Computed values

formula  space group  case  theory  minimum S-N distance [Å]  minimum S-Al distance [Å]  minimum S-Ti distance [Å]  separation between S and the nearest non-vacant N site of the ideal lattice [Å]  off-centre distance of S from the nearest Al vacancy site [Å]  jump length λ of the sulfur atom [Å]
TiAlN₂  I4₁/amd  Sᵢ diffusion, ground state S on a N site with the N kicked out, highest saddle point for 3D migration, S coordinated by 2 N, 1 Al and 1 Ti, host Al displaced from lattice sites  r2SCAN  1.67  2.02  2.04  1.30  1.3  2.20